Computed values

Calculations on trigonal Al2 C4 Ti3 V3 (No. 164) with SevenNet-l3i5 (machine-learned potential) yield a lowest q = 0 optical phonon frequency ν_opt (minus sign if imaginary) of 49.59 cm-1.